With r2SCAN meta-GGA, we obtain for Ge2As2S2Te3 (Cm) (remark: doubtful: the gap is so narrow that the bands may be inverted) a hole mass (harmonic mean over directions) of 0.196 m_e.
With r2SCAN+rVV10, we obtain for MgGe3Zn2O6 (P3m1) (remark: doubtful) a hole mass (harmonic mean over directions) of 0.991 m_e.
With SCAN, we obtain for BaFe₂TiO₆ (R3) (+2% [0001] uniaxial strain) a hole mass (harmonic mean over directions) of 1.676 m_e and a largest spin moment on one atom of 3.960 μB.
Calculations on Hf₂TiSiO₈ (I4̄m2) with DFT (PBEsol) yield a hole mass (harmonic mean over directions) of 5.411 m_e.
Calculations on Al₂AsSb (R3m) with DFT (PBE) yield a hole mass (harmonic mean over directions) of 0.180 m_e, a shear modulus (Hill average) of 33.19 GPa, a Young's modulus (Hill average) of 83.16 GPa, an elastic constant C11 of 104.8 GPa and an elastic constant C12 of 33.16 GPa.
With DFT-LDA, we obtain for GaB₅N₄P₂ (Cm) (remark: doubtful) a hole mass (harmonic mean over directions) of 0.452 m_e.
Calculations on BiSeI (Pnma) with r2SCAN meta-GGA (remark: doubtful) yield a hole mass (harmonic mean over directions) of 0.589 m_e.
With mBJ, we obtain for MgCd₂ZnS₄ (P3m1) (+1% [11̄00] uniaxial strain) a hole mass (harmonic mean over directions) of 0.745 m_e.
Calculations on SrHfO₃ (R3m) (at the lattice parameters of SrTiO₃) with WC (remark: doubtful) yield a hole mass (harmonic mean over directions) of 0.558 m_e.
With DFT (PBEsol), we obtain for K₂AgBr₃ (P3̄m1) (remark: doubtful) a hole mass (harmonic mean over directions) of 1.357 m_e.
With revPBE, we obtain for ScB5N6 (Amm2) (on the lattice of AlB5N6) (remark: doubtful) a hole mass (harmonic mean over directions) of 1.162 m_e.
With DFT (PBEsol), we obtain for In₂GaAlO₆ (R3) (+3% (0001) biaxial strain) a hole mass (harmonic mean over directions) of 1.745 m_e, an energy relative to the unstrained cell of 22.13 meV/atom and a mean in-plane stress, positive in tension of 11.01 GPa.
Calculations on h-BN (P6₃/mmc) (+2% (0001) biaxial strain) with optB88-vdW (remark: doubtful) yield a hole mass (harmonic mean over directions) of 0.977 m_e.
Calculations on TiSiO4 (Pmma) (+2.25% biaxial strain in the (001) plane) with DFT (PBE) (remark: doubtful) yield a hole mass (harmonic mean over directions) of 1.354 m_e.
Calculations on Sn2SiGeO8 (Immm) (-0.75% biaxial strain in the (001) plane) with DFT (PBE) yield a hole mass (harmonic mean over directions) of 1.385 m_e.
With DFT (PBEsol), we obtain for Pb2ZrTiO6 (P4/mmm) (started as P4/mmm) a hole mass (harmonic mean over directions) of 0.432 m_e.
With r2SCAN meta-GGA, we obtain for Sr₃WO₆ (R3̄) (remark: doubtful) a hole mass (harmonic mean over directions) of 3.558 m_e.
Calculations on Tl2Al2SSe3 (P3m1) (-1.6% uniaxial strain along [1-100]) with PBEsol+D3 yield a hole mass (harmonic mean over directions) of 0.388 m_e.
Calculations on CuGaCl₄ (Cmmm) (pressure: 8 GPa) with PBEsol+D3 (remark: doubtful) yield a hole mass (harmonic mean over directions) of 1.798 m_e.
With DFT (PBE), we obtain for Ba₂BiTaO₆ (Pmm2) (remark: doubtful) a hole mass (harmonic mean over directions) of 1.036 m_e.
Calculations on Ge₂N₂O (Cmc2₁) with DFT (PBE) yield a hole mass (harmonic mean over directions) of 1.516 m_e.
Calculations on cubic BaTiO₃ (Pm3̄m) with RPBE (remark: doubtful) yield a hole mass (harmonic mean over directions) of 1.109 m_e.
Calculations on AlBN₂ (P3m1) (pressure: 5 GPa) with DFT-LDA yield a hole mass (harmonic mean over directions) of 0.921 m_e.
In the lab, GaAs (F-43m) shows a hole mass of 0.5 m_e (298 K), a shear modulus of 46.6 GPa and a Young's modulus of 117 GPa. With r2SCAN meta-GGA, we obtain for wurtzite GaAs a hole mass (harmonic mean over directions) of 0.138 m_e, a shear modulus (Hill average) of 46.63 GPa, a Young's modulus (Hill average) of 115.3 GPa, an elastic constant C11 of 140.4 GPa and an elastic constant C12 of 46.04 GPa.